Simulation summary

When one P atom captured by the Ti monovacancy in AlTiN<sub>2</sub> [I4<sub>1</sub>/amd, tetragonal] (P neighboring 3 N, after a single Al hop from its own site to one normally held by Ti) is calculated with r2SCAN meta-GGA (remark: not checked against measurements; the small cell strains the interstitial, raising its energy; the lone vacancy reconstructs, with one Al atom moved from its own site to a site of Ti), the binding energy of interstitial P to the vacancy (positive if they attract, without zero-point energy) is 3.47 eV and the binding energy of interstitial P to the vacancy (positive if they attract, with zero-point energy) is 3.49 eV.